DFT results

Crystal; Case; Functional; Remark; Result
GaN; Re(Ga), charge +2, 2 unpaired electrons, no free-carrier scattering, 1e20 defects/cm³; PBEsol (partly with r2SCAN force constants) + T-matrix and Boltzmann transport; "the same calculation in r2SCAN missed its lab check on dopants that give free carriers; the defect's scattering is probably a little low; leaves out scattering by the defect's spin or reorientation; from a small supercell, whose images affect the defect strongly"; "average phonon-defect relaxation rate 1/τ at 1 THz, force-constant change only 0.055 ns⁻¹; average phonon-defect relaxation rate 1/τ at 1.5 THz, force-constant change only 0.29 ns⁻¹; average phonon-defect relaxation rate 1/τ at 2 THz, force-constant change only 1.0 ns⁻¹; average phonon-defect relaxation rate 1/τ at 3 THz, force-constant change only 7.5 ns⁻¹; average phonon-defect relaxation rate 1/τ at 4 THz, force-constant change only 47 ns⁻¹; average phonon-defect relaxation rate 1/τ at 6 THz, force-constant change only 42 ns⁻¹"
one silicon atom on free-standing monolayer hexagonal BN with a six-atom pore (one missing hexagon); -; r2SCAN+rVV10; "not checked against measurements; roughly relaxed, and needn't be a minimum or a saddle"; energy relative to the free atom held at the neck of the widest channel -3.43 eV
reaction SiH₂I₂* → SiH₂I* + I* on Si-terminated CoSi₂(111) precovered with 3.6 CO per nm²; 1.12 nm² cell; r2SCAN+rVV10//rev-vdW-DF2; the same calculation in rev-vdW-DF2 missed its lab check on clean surfaces' barriers; "Ea from the adsorbed reactant 0.44 eV; Ea,rev (from separately adsorbed products) 1.45 eV; transition-state destabilization relative to the clean surface, both energies referenced to the gas (positive = less stable) 0.16 eV"
reaction Mo((CH3)3CN)(N(CH3)2)2* → Mo((CH3)3CN)(N(CH3)2)* + N(CH3)2* on Mo/N-terminated β-Mo2N(001); -; harmonic transition-state theory on rev-vdW-DF2; "this method missed its lab check on barriers; the program warned about an electronic state; only an estimate, as no saddle converged"; "log10(kf/s⁻¹) at 200 °C 8.5; log10(kf/s⁻¹) at 300 °C 9.3; log10(kf/s⁻¹) at 400 °C 9.9; base-10 logarithm of the per-site reverse rate constant in s⁻¹ at 300 °C and unit coverages 7.6"